According to r2SCAN shifted to the HSE06 gap + spin-orbit coupling, AlGeTe$_3$ in P$\bar{3}$1m has a calculated absorption edge offset above E$_g$ of 0.30 eV, a direct absorption edge (α = 10 μm⁻¹) of 2.01 eV, an α$_{direct}$ at λ = 589 nm of 13 per μm and an ideal solar conversion efficiency of a 0.5 micron thick PV cell without phonon-assisted absorption of 23.3 %.